We ran HSE06 on Mg$_{15}$PbB$_{144}$N$_{16}$ (R3m, #160) and found that its calculated band gap E$_g$ is 2.07 eV. We ran HSE06 on InSiS$_3$ (R-3, #148) and found that its calculated band gap E$_g$ is 2.26 eV.